Simulation summary

Crystal & Symmetry & Case & Method & Surface energy [J/m²] \\
\hline
La3Zn11 & Immm & (123) surface & r²SCAN+rVV10 & 1.24 \\
Al5Sb3Te3 & Cm & (101) surface plane & r²SCAN+rVV10 & 0.65 \\
Ni5B2 & C2/c & (31-1) surface plane, spin-unpolarized & PBEsol & 2.84 \\
PdGe2 & Pnnm & (010) surface plane & r2SCAN & 0.91 \\